Simulation summary

compound  space group  case  functional  remark  HSE06 donor charge transition level below the conduction band minimum [eV]  HSE06 ionization energy of the deepest defect level, measured from the nearer band edge [eV]
zinc-blende InAs  F-43m  Ge on In's site  a hydrogen-like model (on r2SCAN+rVV10's band mass)  a hydrogen-like estimate  0.00  0.00